DFT results

When monoclinic Cr5Te8 is calculated with DFT (LDA), the computed band gap is 0.00 eV. We ran N12 on trigonal GaAl2N2As (No. 156) (under biaxial strain of -0.75% in the (10-10) plane) and found that its computed band gap is 0.00 eV. We ran HSEsol on CdLaCuAsP (Cm) and found that its computed band gap is 0.50 eV. We ran DFT (PBEsol) on orthorhombic Ga2SiO5 (No. 62) (at 6 GPa) and found that its computed band gap is 3.67 eV. We ran DD-r²SCANH on monoclinic Se2S (No. 4) (at 8 GPa) and found that its computed band gap is 1.57 eV. When rhombohedral NpB2Ge (No. 166) is calculated with hybrid DFT (HSE06), the computed band gap is 0.00 eV. When monoclinic Rb2SrSn2S4 (No. 12) is calculated with evGW@r²SCAN, the computed band gap is 2.00 eV. When monoclinic Sc6Bi2SbTe3 (No. 12) (under biaxial strain of -3% in the (001) plane) is calculated with HSE12s+SOC, the computed band gap is 0.00 eV. When CaFeIrGe2 (F222) (F222 order) is calculated with DFT (PBEsol) (remark: doubtful: it relaxed to a cell whose proportions differ from the given one's by over 8%), the computed band gap is 0.00 eV. In the lab, unstrained VC (NaCl type, Fm-3m) shows a band gap of 0 eV (a metal, no gap). We ran DFT (r2SCAN) on orthorhombic VC (No. 63) (constrained to the VB lattice) and found that its computed band gap is 0.00 eV. We ran hybrid DFT (HSE06) on monoclinic Ag2Te2S (No. 12) and found that its computed band gap is 0.00 eV. When monoclinic AuCl3 (No. 14) is calculated with HSE06+D3(BJ), the computed band gap is 2.25 eV. We ran B3LYP on rhombohedral GaScO3 (No. 160) and found that its computed band gap is 3.98 eV. When cubic MnTiF6 (No. 225) is calculated with RS-DDH, the computed band gap is 5.11 eV. We ran mBEEF on MgSc2TiO (P4/mmm) and found that its computed band gap is 0.00 eV. When tetragonal ZnAl2O4 (No. 111) (constrained to the CdAl2O4 lattice) is calculated with MS-PBEl, the computed band gap is 2.64 eV.